Formula  Case  Functional  Remark  log₁₀ D_q (cm² s⁻¹), q = +2, at 100 °C  log₁₀ D_q (cm² s⁻¹), q = +2, at 200 °C  log₁₀ D_q (cm² s⁻¹), q = +2, at 300 °C  log₁₀ D_q (cm² s⁻¹), q = +2, at 400 °C
an O vacancy in amorphous InGaZnO4  168-atom sample no. 8  r²SCAN + transition-state theory  a learned potential made the glass; not checked against measurements; corrected for the glass's own relaxation; a lower path may be missing  -18.8  -15.1  -12.8  -11.2